BN (space group F-43m), O on N's site, charge -1, atom: B with 3 N at 1.53 Å and 1 B at 1.64 Å, 2.3 Å from the defect by PBEsol ΔSCF on r2SCAN geometries (remark: such values missed their lab check, which had only other elements) → ΔBE(B 1s) vs. defect-free bulk -2.77 eV